Simulation summary

Hf3Zr7Ga3Sb3 (P-62m) | r2SCAN meta-GGA | (ρλ)_max (worst transport axis): 35.5 ×10⁻¹⁶ Ω m²
tetragonal WAl14 intermetallic (P4_2/mnm) | r2SCAN meta-GGA | (ρλ)_max (worst transport axis): 19.2 ×10⁻¹⁶ Ω m²
tetragonal ScMgZr2N (scandium magnesium zirconium nitride) (P4/mmm) | r2SCAN meta-GGA | (ρλ)_max (worst transport axis): 17.1 ×10⁻¹⁶ Ω m²
Sc8CoAu2 (C2/m) | r2SCAN meta-GGA | (ρλ)_max (worst transport axis): 76.6 ×10⁻¹⁶ Ω m² | degree of transport spin polarisation: 75 %